Computed values

## hexagonal Sn2Rh4LaCa (P-6m2)
r²SCAN results
electrons per atom (filled shells, Sn 5s): 1.4
band centre from the Fermi level (filled shells, Sn 5s): -8.04 eV
electrons per atom (filled shells, Sn 5p): 2.7
band centre from the Fermi level (filled shells, Sn 5p): -3.28 eV

## Y6Pt2Sn (Immm)
r²SCAN results
electrons per atom (filled shells, Sn 5p): 3.2
band centre from the Fermi level (filled shells, Sn 5p): -2.45 eV

## monoclinic Al2Ga8Zn (C2/m)
r²SCAN results
electrons per atom (filled shells, Al 3p): 1.8
band centre from the Fermi level (filled shells, Al 3p): -5.04 eV

## triclinic C7H20ClO2PSi2 (P-1)
r2SCAN+rVV10 results
electrons per atom (filled shells, P 3p): 1.4
band centre from the valence band top (filled shells, P 3p): -4.99 eV
electrons per atom (filled shells, O 2p): 5.0
band centre from the valence band top (filled shells, O 2p): -2.82 eV
electrons per atom (filled shells, Cl 3p): 5.3
band centre from the valence band top (filled shells, Cl 3p): -1.89 eV

## hexagonal Sn2In3CoLa3 (P-62m)
r²SCAN results
electrons per atom (filled shells, La 5d): 2.2
band centre from the Fermi level (filled shells, La 5d): -2.07 eV
electrons per atom (filled shells, La 4f): 0.1
band centre from the Fermi level (filled shells, La 4f): -1.50 eV
electrons per atom (filled shells, Co 3d): 7.8
band centre from the Fermi level (filled shells, Co 3d): -1.91 eV

## triclinic SnPd6Ti3 (P-1)
r²SCAN results
electrons per atom (filled shells, Sn 5p): 2.9
band centre from the Fermi level (filled shells, Sn 5p): -3.89 eV

## tetragonal ZnNb2Ti (P4mm)
r²SCAN results
electrons per atom (filled shells, Ti 3d): 3.0
band centre from the Fermi level (filled shells, Ti 3d): -1.24 eV
electrons per atom (filled shells, Nb 4d): 4.5
band centre from the Fermi level (filled shells, Nb 4d): -1.69 eV
electrons per atom (filled shells, Zn 3d): 9.9
band centre from the Fermi level (filled shells, Zn 3d): -7.14 eV

## cubic Zn4Ni4Ca3 (I-43m)
r²SCAN results
electrons per atom (filled shells, Ni 3d): 9.1
band centre from the Fermi level (filled shells, Ni 3d): -1.75 eV
electrons per atom (filled shells, Zn 3d): 10
band centre from the Fermi level (filled shells, Zn 3d): -7.20 eV

## orthorhombic In3AsO7 (C222_1)
r²SCAN results
electrons per atom (filled shells, In 5s): 0.5
band centre from the valence band top (filled shells, In 5s): -5.11 eV
electrons per atom (filled shells, In 5p): 0.7
band centre from the valence band top (filled shells, In 5p): -3.43 eV
electrons per atom (filled shells, As 4s): 0.7
band centre from the valence band top (filled shells, As 4s): -9.57 eV

## C2H9Cl2NNiO4 (P21)
r2SCAN+U+rVV10 results
electrons per atom (filled shells, N 2p): 3.8
band centre from the valence band top (filled shells, N 2p): -7.70 eV
electrons per atom (filled shells, H 1s): 0.4
band centre from the valence band top (filled shells, H 1s): -6.68 eV
electrons per atom (filled shells, Ni 3d): 8.2
band centre from the valence band top (filled shells, Ni 3d): -2.43 eV

## trigonal AuCu2Y3 (P-3m1)
r²SCAN results
electrons per atom (filled shells, Y 4d): 2.2
band centre from the Fermi level (filled shells, Y 4d): -2.14 eV
electrons per atom (filled shells, Cu 3d): 9.7
band centre from the Fermi level (filled shells, Cu 3d): -3.07 eV
electrons per atom (filled shells, Au 5d): 9.5
band centre from the Fermi level (filled shells, Au 5d): -5.25 eV

## orthorhombic PdLa4Ge3 (Pmm2)
r²SCAN results
electrons per atom (filled shells, La 5d): 2.1
band centre from the Fermi level (filled shells, La 5d): -1.80 eV
electrons per atom (filled shells, La 4f): 0.1
band centre from the Fermi level (filled shells, La 4f): -1.51 eV
electrons per atom (filled shells, Pd 4d): 9.2
band centre from the Fermi level (filled shells, Pd 4d): -3.20 eV

## orthorhombic Pd4Mg3Ca2 (Cmce)
r²SCAN results
electrons per atom (filled shells, Pd 4d): 9.7
band centre from the Fermi level (filled shells, Pd 4d): -2.97 eV

## monoclinic CdBa2O2Br2 (C2/m)
r2SCAN+rVV10 results
electrons per atom (filled shells, Br 4p): 5.8
band centre from the valence band top (filled shells, Br 4p): -1.81 eV

## orthorhombic InTlSiS4 (Pnma)
r2SCAN+rVV10 results
electrons per atom (filled shells, Tl 6s): 1.9
band centre from the valence band top (filled shells, Tl 6s): -3.85 eV
electrons per atom (filled shells, Tl 6p): 0.7
electrons per atom (filled shells, In 5s): 0.9
band centre from the valence band top (filled shells, In 5s): -6.00 eV
electrons per atom (filled shells, In 5p): 1.6

## triclinic C22H36N4O12 (P-1)
r2SCAN+rVV10 results
electrons per atom (filled shells, C 2p): 2.7
band centre from the valence band top (filled shells, C 2p): -5.05 eV
electrons per atom (filled shells, H 1s): 0.7
band centre from the valence band top (filled shells, H 1s): -5.68 eV
electrons per atom (filled shells, O 2p): 4.7
band centre from the valence band top (filled shells, O 2p): -2.79 eV

## orthorhombic UPb2Se4 (Pbam)
r2SCAN+rVV10 results
electrons per atom (filled shells, Se 4p): 4.5
band centre from the valence band top (filled shells, Se 4p): -2.62 eV

## tetragonal AlGa2Ti9 (P4/mmm)
r²SCAN results
electrons per atom (filled shells, Al 3p): 2.6
band centre from the Fermi level (filled shells, Al 3p): -2.51 eV

## Ra2YUO6 (I4/m)
r2SCAN+U results
electrons per atom (filled shells, O 2p): 4.9
band centre from the valence band top (filled shells, O 2p): -2.76 eV

## hexagonal Ru3MnNb2 (P6_3/mmc)
r²SCAN results
electrons per atom (filled shells, Nb 4d): 4.1
band centre from the Fermi level (filled shells, Nb 4d): -2.39 eV
electrons per atom (filled shells, Mn 3d): 5.6
band centre from the Fermi level (filled shells, Mn 3d): -2.63 eV
electrons per atom (filled shells, Ru 4d): 7.2
band centre from the Fermi level (filled shells, Ru 4d): -3.10 eV

## Dy7Ir2Te2 (Imm2)
r²SCAN results
electrons per atom (filled shells, Te 5p): 4.5
band centre from the Fermi level (filled shells, Te 5p): -3.99 eV

## Co2Ni8Ge (C2/m)
r²SCAN results
electrons per atom (filled shells, Ge 4p): 3.2
band centre from the Fermi level (filled shells, Ge 4p): -5.01 eV

## tetragonal BiSn2In (I-42d)
r2SCAN+rVV10 results
electrons per atom (filled shells, In 5s): 1.1
band centre from the Fermi level (filled shells, In 5s): -6.10 eV
electrons per atom (filled shells, In 5p): 2.0
band centre from the Fermi level (filled shells, In 5p): -3.10 eV
electrons per atom (filled shells, Sn 5s): 1.4
band centre from the Fermi level (filled shells, Sn 5s): -7.48 eV

## tetragonal AlPt12Fe3 (P4/mmm)
r²SCAN results
electrons per atom (filled shells, Fe 3d): 6.3
band centre from the Fermi level (filled shells, Fe 3d): -4.22 eV
electrons per atom (filled shells, Pt 5d): 9.0
band centre from the Fermi level (filled shells, Pt 5d): -3.67 eV
electrons per atom (filled shells, Al 3p): 2.1
band centre from the Fermi level (filled shells, Al 3p): -5.09 eV